Calculated properties

crystal, space group, method, result
VMoS3Se, No. 8, DFT-PBEsol, electronic density of states near the Fermi level (within about 0.4 eV) 0.354 states/eV per atom; spin polarisation of the electronic states near the Fermi level -18.45 %; maximum site-projected spin moment 0.609 μ_B
HfWSi2C4, P3m1, WC, electronic density of states near the Fermi level (within about 0.4 eV) 0.279 states/eV per atom